Calculations on a C atom (in a molecule with no bond to the surface; bonded to H and 2 C; one of 6 alike) of intact adsorbed benzene on bare Cu(111) slab (surface coverage 1.14 nm⁻²) with r²SCAN ΔSCF on r²SCAN+rVV10 geometries (remark: its lab check passed, but had no case like this; a charge-transfer final state, so the main line may lie higher) yield a C 1s BE (vs. EF, one-point calibration to experiment) of 284.46 eV.
Calculations on a C atom (bonded to 3 H and C; one of 6 alike) of intact adsorbed W(NtBu)2(NMe2)2 on distorted cubic TaN(100) without adsorbates (surface coverage 0.65 nm⁻²) with r²SCAN ΔSCF on r²SCAN+rVV10 geometries (remark: its lab check passed, but had no case like this; the thin slab distorts; the surface is metastable, as it has a lower form; the slab is probably too thin, so it may be 0.4 eV off; at best metastable, as a reacted form is lower; a bond of the surface opens; the hole is probably overscreened in this small cell; a charge-transfer final state, so the main line may lie higher) yield a C 1s BE (vs. EF, one-point calibration to experiment) of 285.95 eV.
Calculations on a C atom (in C3H9Si; bonded to 3 H and Si; C-Si 1.87 Å) of reacted SiMe3Cl (split into C3H9Si (on O) and Cl (on Zr)) on F-terminated monoclinic ZrO₂(001) (7.5 bridging F/nm²) (surface coverage 0.93 nm⁻²) with PBEsol ΔSCF on r²SCAN+rVV10 geometries (remark: its lab check passed, but had no case like this; other products may be lower) yield a C 1s core-level binding energy (CLBE, from the surface's pre-adsorption vacuum level, aligned to one measured peak) of 289.53 eV.
With PBEsol ΔSCF on r²SCAN+rVV10 geometries, we obtain for a C atom (bonded to 2 H, C and Al; one of 3 alike) of intact adsorbed AlEt3 on clean MgO(100) slab (surface coverage 0.71 nm⁻²) (remark: its lab check passed, but had no case like this) a C 1s core-level binding energy (CLBE, from the surface's pre-adsorption vacuum level, aligned to one measured peak) of 287.81 eV.
Calculations on a C atom (in C2H5Zn; bonded to 3 H and C) of the adsorbed product of the step O-H* + ZnEt2 → O-ZnEt* + C2H6 on am-HfO₂ with a surface OH concentration of 6.7 per nm² (surface coverage 0.84 nm⁻²) with HSE06 ΔSCF on r²SCAN+rVV10 geometries (remark: its lab check passed, but had no case like this; one small patch, and a learned potential made the glass; the product may have lower forms) yield a C 1s core-level binding energy (CLBE, from the surface's pre-adsorption vacuum level, aligned to one measured peak) of 289.07 eV.
With PBEsol ΔSCF on r²SCAN+rVV10 geometries, we obtain for a C atom (in C4H10AlO; bonded to 3 H and Al) of the adsorbed product of the step O-H* + AlMe2(OiPr) → O-AlMe(OiPr)* + CH4 on hydroxylated wurtzite ZnO(0001) surface with 5.6 OH per nm² in bridge sites (surface coverage 0.92 nm⁻²) (remark: its lab check passed, but had no case like this; the slab has an unscreened polarization field; the slab's own field lowers the top's lines by roughly 0.2 eV against the substrate's; the product may have lower forms) a C 1s core-level binding energy (CLBE, from the surface's pre-adsorption vacuum level, aligned to one measured peak) of 286.82 eV.
Calculations on a C atom (bonded to 2 C, and to 2 Rh of the surface) of intact adsorbed dicobalt hexacarbonyl tert-butylacetylene on bare Rh(111) slab (surface coverage 1.01 nm⁻²) with PBEsol ΔSCF on r²SCAN+rVV10 geometries (remark: its lab check passed, but had no case like this; partly dissociated, with a bond stretched by over 18%; at best metastable, as a reacted form is lower) yield a C 1s BE (vs. EF, one-point calibration to experiment) of 283.89 eV.
Calculations on a C atom (in C2H5; bonded to 3 H and C, and to Ta of the surface) of reacted GaEt3 (split into C2H5Ga (on Ta), C2H5 (on Ta), C2H4 (on Ta) and H (on Ta)) on bare Ta(110) slab (surface coverage 0.81 nm⁻²) with RPBE ΔSCF on r²SCAN+rVV10 geometries (remark: its lab check passed, but had no case like this; other products may be lower) yield a C 1s BE (vs. EF, one-point calibration to experiment) of 285.22 eV.
With PBEsol ΔSCF on r²SCAN+rVV10 geometries, we obtain for a C atom (in a molecule with no bond to the surface; bonded to 3 H and C; one of 3 alike) of intact adsorbed (3-aminopropyl)triethoxysilane on α-cristobalite SiO2(101) with 2.4 OSiMe3 and 2.4 OH per nm² (coverage 0.61 per nm²) (remark: its lab check passed, but had no case like this; one of several forms of this termination) a C 1s core-level binding energy (CLBE, from the surface's pre-adsorption vacuum level, aligned to one measured peak) of 290.02 eV.
With r²SCAN ΔSCF on r²SCAN+rVV10 geometries, we obtain for a C atom (in C4H9S; bonded to 2 H, C and S) of reacted BuSH (split into C4H9S (on Si) and H (on Si)) on clean NiSi(010) slab (Miller indices referred to the Pnma cell with b shortest) (surface coverage 0.89 nm⁻²) (remark: its lab check passed, but had no case like this; the thin slab distorts; the surface is metastable, as it has a lower form; other products may be lower) a C 1s BE (vs. EF, one-point calibration to experiment) of 284.89 eV.
With r²SCAN ΔSCF on r²SCAN+rVV10 geometries, we obtain for a C atom (bonded to 3 H and Si; one of 3 alike) of intact adsorbed SiMe3(NMe2) on unfunctionalized (0001) face of hexagonal La₂O₃ (surface coverage 0.83 nm⁻²) (remark: its lab check passed, but had no case like this; a little less sure, as it converged slowly) a C 1s core-level binding energy (CLBE, from the surface's pre-adsorption vacuum level, aligned to one measured peak) of 288.96 eV.
With HSE06 ΔSCF on r²SCAN+rVV10 geometries, we obtain for a C atom (bonded to 3 H and Si; one of 3 alike) of intact adsorbed SiMe3(OMe) on clean Ge(100)-p(2×2) with buckled dimers (surface coverage 0.78 nm⁻²) (remark: its lab check passed, but had no case like this) a C 1s core-level binding energy (CLBE, from the surface's pre-adsorption vacuum level, aligned to one measured peak) of 289.30 eV.
With PBEsol ΔSCF on r²SCAN+rVV10 geometries, we obtain for a C atom (bonded to 3 H and C) of intact adsorbed EtSH on bare amorphous Al2O3 (coverage 0.90 per nm²) (remark: its lab check passed, but had no case like this; one small patch, and a learned potential made the glass; at best metastable, as a reacted form is lower) a C 1s core-level binding energy (CLBE, from the surface's pre-adsorption vacuum level, aligned to one measured peak) of 290.90 eV.
With HSE06 ΔSCF on r²SCAN+rVV10 geometries, we obtain for a C atom (in CH3; bonded to 3 H, and to Si of the surface) of reacted InMe3 (split into C2H6BrIn (with Br from the slab, with no bond to the surface) and CH3 (on Si)) on Br–Si(100)(2×1) with one Si–Br bond per dimer atom (surface coverage 0.85 nm⁻²) (remark: its lab check passed, but had no case like this; other products may be lower) a C 1s core-level binding energy (CLBE, from the surface's pre-adsorption vacuum level, aligned to one measured peak) of 288.57 eV.
Calculations on a C atom (in CH3; bonded to 3 H, and to Ga of the surface) of reacted SiHMe3 (split into C2H7Si (on N) and CH3 (on Ga)) on clean GaN(101̄0) slab (surface coverage 1.01 nm⁻²) with HSE06 ΔSCF on r²SCAN+rVV10 geometries (remark: its lab check passed, but had no case like this; other products may be lower) yield a C 1s core-level binding energy (CLBE, from the surface's pre-adsorption vacuum level, aligned to one measured peak) of 288.50 eV.
Calculations on a C atom (bonded to 2 C and N) of intact adsorbed aniline on clean In₀.₅Ga₀.₅As(110) slab (surface coverage 0.69 nm⁻²) with HSE06 ΔSCF on r²SCAN+rVV10 geometries (remark: its lab check passed, but had no case like this; the alloy is an ordered stand-in; less sure, as electrons probably drifted into a level that the hole pulls down) yield a C 1s core-level binding energy (CLBE, from the surface's pre-adsorption vacuum level, aligned to one measured peak) of 291.10 eV.